Simulation summary

compound, case, method, remark, maximum backward pull on the departing fragment [eV/Å], upward displacement of the departing fragment at the peak retarding force [angstrom]
"OH-bearing amorphous InGaZnO4 in reconstructed form, with HF added at 3.4 per nm²", "recoil ejection of Zn from the surface, kick along the outward normal to the Zn atom, which has 3 Zn-O and 1 Zn-F bonds to the surface and lies 1.29 Å below the highest atom, 1.16 nm² cell at 0 K, one trajectory after a recoil of 10.38 eV, the departing fragment being the kicked atoms with any ligands that hung on them, less any that have broken away", r²SCAN molecular dynamics, "may be off, as the trajectory didn't conserve energy well; a learned potential made the glass", 5.66, 2.49
"fluorinated bixbyite In2O3(111), with 10.1 F per nm²", "recoil ejection of InF from the surface, In at z_top − 1.32 Å (z_top = highest atom), InF kicked as one unit along the outward normal with its shared ligands, bonded to the surface via 2 In-O, 3 In-F and 1 F-In, A = 1.78 nm², T = 0 K, 11.77 eV recoil, single trajectory, fragment = kicked atoms + ligands that went with them − any that came off", r²SCAN molecular dynamics, -, 3.66, 0.57
"rearranged form of fluorinated monoclinic HfO2(-111), with F, then modified (O replaced by 2 F: 1.5 per nm²)", "recoil ejection of HfF5 from the surface, Hf at z_top − 3.77 Å (z_top = highest atom), HfF5 kicked as one unit along the outward normal with its shared ligands, bonded to the surface via 2 Hf-O, 1 Hf-F and 5 F-Hf, A = 1.31 nm², T = 0 K, 13.84 eV recoil, single trajectory, fragment = kicked atoms + ligands that went with them − any that came off", r²SCAN molecular dynamics, "may be off, as the trajectory didn't conserve energy well", 6.37, 0.90
"OH-bearing amorphous Al2O3 in reconstructed form, with HF added at 5.4 per nm²", "recoil ejection of AlF2 from the surface, AlF2 given 10.2 eV along the outward surface normal as one unit, bound by 2 Al-O and 1 Al-F bonds, Al 1.29 Å beneath the top atom, 1.11 nm² cell, T = 0 K, one MD run, leaving fragment counted as the kicked atoms and any ligands that stayed on them, without those that detached", r²SCAN molecular dynamics, "may be off, as the trajectory didn't conserve energy well; a learned potential made the glass", 4.62, 1.54
"m-ZrO2(-111) surface, modified from bare by replacing O with 2 Cl (3.0 nm⁻²)", "recoil ejection of Zr from the surface, kick along the outward normal to the Zr atom, which has 4 Zr-O and 2 Zr-Cl bonds to the surface and lies 2.35 Å below the highest atom, 1.33 nm² cell at 0 K, one trajectory after a recoil of 20.5 eV, the departing fragment being the kicked atoms with any ligands that hung on them, less any that have broken away", r²SCAN molecular dynamics, "may be off, as the trajectory didn't conserve energy well", 7.87, 0.80